Computed values

| Compound | Space group | Theory | Remark | Result |
|---|---|---|---|---|
| Ta2Co9Ni | P4/mmm, tetragonal | r²SCAN | - | softest optical mode frequency at q = 0 (negative if unstable) 99.27 cm-1 |
| Sn2HfO4 | P4_2/mbc, tetragonal | B3LYP | - | softest optical mode frequency at q = 0 (negative if unstable) 56.58 cm-1 |
| Sr2ZnO3 | P-3m1, trigonal | PBEsol | - | softest optical mode frequency at q = 0 (negative if unstable) -30.35 cm-1; ε∞ (isotropic average) 4.535; isotropically averaged refractive index n(λ → ∞) 2.130; birefringence n∥ − n⊥ relative to the optic axis -0.065 |
| CsAu2Br3 | Cmcm, orthorhombic | SevenNet-0 (machine-learned potential) | doubtful: it relaxed to a cell whose proportions differ from the given one's by over 8% | softest optical mode frequency at q = 0 (negative if unstable) -28.45 cm-1 |
| FeCoPb | P6_3/mmc, hexagonal | PET-OMat-S (machine-learned potential) | - | softest optical mode frequency at q = 0 (negative if unstable) 30.99 cm-1 |
| TaZrCoSi2 | C2/m | PET-OMat-S (machine-learned potential) | - | softest optical mode frequency at q = 0 (negative if unstable) 103.8 cm-1 |
| ordered Hf2.5Ti0.5Rh2 | P4/mmm, tetragonal | PET-OMat-S (machine-learned potential) | - | softest optical mode frequency at q = 0 (negative if unstable) 40.60 cm-1 |
| NiHgC6N6 | Fm-3m | PBEsol | - | softest optical mode frequency at q = 0 (negative if unstable) 21.72 cm-1; ε∞ (isotropic average) 2.729; isotropically averaged refractive index n(λ → ∞) 1.652; birefringence n∥ − n⊥ relative to the optic axis 0.000 |